CuSnO2 in P4/nmm
functional: SevenNet-0 (machine-learned potential)
remark: doubtful: it includes the strain energy of another functional's geometry
formation energy per atom: -0.89 eV atom⁻¹

tetragonal CdZnSe2 in P-4m2, tetragonal
functional: PET-OMat-S (machine-learned potential)
formation energy per atom: -0.65 eV atom⁻¹

L21 VMn2Si
functional: DFT (LDA)
remark: doubtful: it includes the strain energy of another functional's geometry
formation energy per atom: -0.58 eV atom⁻¹

rhombohedral CaHfO2 in R3m, rhombohedral
functional: DFT-PBE
remark: doubtful: it includes the strain energy of another functional's geometry
formation energy per atom: -2.55 eV atom⁻¹